DFT results

Crystal  Space group  Case  Functional  Remark  Result
InGaZnO4  P2/m  Sn on Ga's site next to a vacancy of Zn, Ga and Zn ordered in rows, charge -1, atom: O with 1 Ga at 1.85 Å, 1 Zn at 1.95 Å and 1 Sn at 2.04 Å, 2.0 Å from the defect  HSE06 ΔSCF on r2SCAN geometries  such values missed their lab check  O 1s BE shift referenced to the same crystallographic site in the pristine host -0.36 eV; O 1s core-level shift with respect to the site-averaged pristine bulk value -0.30 eV
beryllium-substituted bulk Al0.67Sc0.33N in the graphite-like hexagonal phase (sheets held planar, 6.25% of cations substituted, compensated by removing 2.08% of the nitrogen)  -  stress-free, one quasi-random Al29Sc16Be3N47 cell  LDA  not checked against measurements  unit-cell parameter a 3.392 Å; cell length c 4.233 Å
gas-phase reaction ZnEtCl → ZnHCl + C2H4  -  -  transition-state theory on CCSD(T)//PBE0-D3(BJ)  not checked against measurements  log10 of the HPL rate constant k∞ in s⁻¹ at 200 °C -11.3; log10 of the HPL rate constant k∞ in s⁻¹ at 300 °C -7.0; log10 of the HPL rate constant k∞ in s⁻¹ at 400 °C -4.0
bare Cu(111) slab  -  isopropoxodimethylaluminium adsorbed on a full inhibitor layer of butanethiol (bound by BuSH → C4H9S* + ½ H2; 6.1 per nm²), less one molecule per cell,, 1.48 nm² cell  rev-vdW-DF2//r2SCAN+rVV10  not checked against measurements; the inhibitors move aside, over an unknown barrier  adsorption energy for molecular (undissociated) adsorption, negative if favorable -0.59 eV
amorphous Al2O3 with 7.2 OH per nm²  -  surface Al atom (bonded to 5 O, and to N of the adsorbate; 1.8 Å below the adsorbate-free surface's top heavy atom) beside intact adsorbed SiH3(NEt2), coverage 0.90 per nm²  r2SCAN+rVV10  one small patch, and a learned potential made the glass; the surface is metastable, as it has a lower form  minimum bond distance r_min(Al–O) 1.83 Å; length of the longest aluminum–oxygen bond 2.26 Å; Al–N(ads) bond length 2.12 Å
H2O adsorbed on Mo(110) precovered with 2.7 CH2CHCH2 per nm²  -  1.12 nm² cell  rev-vdW-DF2  -  nearest-neighbour O_ads–Mo_surf distance 2.39 Å; longest oxygen-hydrogen bond length in the adsorbate 0.99 Å
COOH adsorbed on Ru(0001) precovered with 1.9 (Cp) per nm²  -  1.59 nm² cell  r2SCAN+rVV10//rev-vdW-DF2  the same calculation in rev-vdW-DF2 missed its lab check on clean surfaces; the clean surface's cell may differ in width  shift in adsorption energy vs. the clean surface (positive if weaker) -0.10 eV
hexagonal Lu2 Ni12 P7  P-6  r2SCAN structure  r2SCAN + Boltzmann transport with a constant mean free path  this method missed its lab check; a component's sign depends on the scattering that is assumed; the bands' parts of the mean Hall coefficient nearly cancel, so unequal scattering could change even its sign; so anisotropic that a polycrystal's value can lie far from the mean  weak-field ordinary Hall coefficient at 295 K with the magnetic field along the a axis -0.508 ×10⁻¹⁰ m³/C; low-field ordinary Hall coefficient RH at 295 K for B ∥ c 10.1 ×10⁻¹⁰ m³/C; direction-averaged ordinary low-field Hall coefficient RH at 295 K (negative for electrons) 3.04 ×10⁻¹⁰ m³/C
amorphous In-Zn mixed oxide with a molar In-to-Zn ratio of 1:3  -  O atom (neighbours Zn at 1.91 Å (which has 3 O), Zn at 2.00 Å (4 O), Zn at 2.01 Å (4 O), In at 2.14 Å (5 O); 3.08 Å from the defect) at an O vacancy (charge +2; the missing O was bonded to 2 In and 2 Zn; nearest metals In at 2.2 Å, Zn at 2.5 Å, Zn at 2.5 Å, In at 2.7 Å and In at 3.2 Å), 1 eV broadening, energy scale calibrated to ZnO's measured peak  r2SCAN with a full core hole  such values missed their lab check; a learned potential made the glass  oxygen K-edge photoabsorption onset (defined by σ reaching 0.25 Mb) 531.87 eV; spectral centroid Ec of the oxygen K-edge absorption in the range 528 to 548 eV 538.69 eV; oxygen K-edge absorption peak energy (1st of 2 peaks) 533.8 eV; energy of the 2nd of 2 peaks in the O K-edge XANES 541.9 eV
atomic H adsorbed on β-Si3N4(0001) with 6.0 NH2 and 6.0 NH per nm²  -  coverage 0.67 per nm²  r2SCAN+rVV10  a self-trapped state could be lower  Q_Bader(adsorbate), net 0.28 e; change in vacuum level on adsorption 1.46 eV; unsigned net spin moment of the adsorbate by Hirshfeld population analysis 0.11 Bohr magnetons
halite-type GaN with lutetium replacing 41.7% of the host cations  -  stress-free, one quasi-random Ga28Lu20N48 cell  r2SCAN+rVV10  -  effective coordination number around Ga 4.8; average bond length of Ga 2.101 Å; effective coordination number around Lu 5.8; average bond length of Lu 2.299 Å; effective coordination number around N 5.0; average bond length of N 2.171 Å
tetragonal BaTiO3(001) film (space group P4mm) between two short-circuited SrO-terminated SrRuO3(001) electrodes  -  17 cation planes thick, ending in TiO2, cubic perovskite SrRuO3 strained to fit the film, abrupt single-domain model, with Zr in place of all the outermost cations at its top interface, polarized away from the top interface  spin-polarized r2SCAN+rVV10 on geometries relaxed without spin  the same calculation in HSE06 missed its lab check; a band edge is near the Fermi level in r2SCAN+rVV10, so carriers may spill into the film  n-type SBH (polarization away from the interface) 0.85 eV; electron SBH at the interface on the head side of the polarization vector 0.24 eV; hole SBH at the interface on the tail side of the polarization vector 1.37 eV; hole SBH at the interface on the head side of the polarization vector 1.98 eV
octafluorocyclobutane adsorbed on 4H-SiC(0001), with one OH on each top Si atom  -  coverage 1.02 per nm², intact  rev-vdW-DF2//r2SCAN+rVV10  not checked against measurements; an idealized termination  adsorption energy (negative if bound) -0.26 eV
EtSH adsorbed on Si(111), with one Cl on each top Si atom  -  coverage 0.87 per nm², intact  r2SCAN+rVV10  not checked against measurements  adsorption energy (negative if bound) -0.26 eV
initial intermediate in the rupture of the Si-N bond of Si(NH2)3-NHSi(NH2)3, a molecular model of silicon nitride, by the OH⁻ anion in water  -  3 further explicit waters, etchant at 1 mol/L, associative path; at this point: adduct  ωB97M-V/SMD//B3LYP-D4  -  bond order (Wiberg) of the Si–N linkage to the departing fragment 0.68; partial charge on the central Si from IAO population analysis 1.69 e; intrinsic atomic orbital (IAO) charge of the departing nitrogen -1.17 e; new-bond Si–O Wiberg index 0.54
amorphous form of In2O3  -  O atom (bonded to 3 In; 3.68 Å from the defect) at an O vacancy (charge 0; the missing O was bonded to 3 In; nearest metals In at 1.7 Å, In at 2.1 Å, In at 2.3 Å, In at 3.3 Å and In at 4.0 Å)  LAK on r2SCAN geometries  such values missed their lab check; a learned potential made the glass; the structure isn't a minimum in HSE06; it may ionize in a larger cell  ¹⁷O quadrupolar coupling constant C_Q 4.55 MHz
gas-phase negative-ion formation process HfI + e⁻ → I⁻ + Hf  -  -  CCSD(T)//ωB97X-D3(BJ)  not checked against measurements; an atom's spin-orbit lowering may be too small  thermochemical onset at 0 K 0.51 eV
a-SiO2 (4.1 OH/nm²)  -  C atom (in C4H12NSi; bonded to 3 H and Si; one of 2 alike) of the adsorbed product of the step O-H* + SiMe2(NMe2)2 → O-SiMe2(NMe2)* + HNMe2, coverage 0.69 per nm²  PBEsol ΔSCF on r2SCAN+rVV10 geometries  not checked against measurements; one small patch, and a learned potential made the glass; the surface is metastable, as it has a lower form; the product may have lower forms  C 1s XPS chemical shift vs. C bonded to 3 H and one Si in gas-phase BDMADMS 0.36 eV
polar orthorhombic (Pca21) ZrO2 with Ca on 3.12% of the cation sites and Ta on 6.25% of the cation sites  -  stress-free, one quasi-random Zr29Ta2CaO64 cell, uniform polarization reversal with oxygen crossing the cation planes, through Pbcm  r2SCAN+rVV10  this method missed its lab check; real films switch at far lower fields  intrinsic coercive field from max. dE/dP along the path, forward switching 14.3 MV/cm; intrinsic switching field from the maximum slope of the energy path, backward 14.4 MV/cm
hydroxylated (0001) slab of wurtzite ZnO (bridging OH: 5.6 nm⁻²)  -  surface O atom (bonded to H and 2 Zn; accepting an H bond from O; 0.1 Å above the adsorbate-free surface's top heavy atom) beside reacted EtOH (split into C2H5O (on Zn) and H (on O)), coverage 0.92 per nm²  PBEsol ΔSCF on r2SCAN+rVV10 geometries  the slab has an unscreened polarization field; the slab's own field lowers the top's lines by roughly 0.2 eV against the substrate's; other products may be lower  EB(O 1s) (adsorbate-free surface E_vac = 0, calibrated to one experimental line) 534.78 eV; O 1s relative binding energy (substrate line set to zero) 1.26 eV
free-standing (001) slab of tetragonal (P42/nmc) HfO2 with 2 cation layers  -  indexed on a 3.6 × 3.6 × 5.2 Å cell, with 2 × (O replaced by 2 F) on each face per 25 Å² cell  HSE06 on r2SCAN+rVV10 geometries  not checked against measurements; the film left that phase as it relaxed, and what it became depends on the search; the k-mesh can miss a band edge  ionisation energy I (mean of top and bottom faces) 8.89 eV; electron affinity referenced to the mean vacuum level of the two surfaces 2.31 eV; computed bandgap energy (counting any surface states) 6.58 eV
CO* adlayer on Ni–Si-terminated NiSi(010) (cell axes b < a < c)  -  1.16 nm² cell  r2SCAN+rVV10//rev-vdW-DF2  not checked against measurements  adsorption energy per adsorbate averaged over the adlayer, 12.1 per square nanometre, negative if bound -1.06 eV; adsorption energy per adsorbate averaged over the adlayer, 13.9 per square nanometre, negative if bound -0.93 eV
Mo3Al  Pm-3n  off-center Cl on Mo's site  RPBE + defect scattering theory  not checked against measurements  dρ_0/dc (c → 0) 38.3 μΩ cm per at.%
reactant complex of the gas-phase reaction Ru(EtCp)(dmpd) + Si(OH)4 → Ru(OSi(OH)3)(EtCp) + Hdmpd  -  singlet; second reactant: a molecular model of a silanol, in a model with no Si-H; surface modeled: silica; Hdmpd: 2,4-dimethyl-1,3-pentadiene, dmpd: 2,4-dimethylpentadienyl  r2SCAN-D4//ωB97X-D3(BJ)  not checked against measurements  relative enthalpy at 298 K (vs. separated reactants) -38.0 kJ mol⁻¹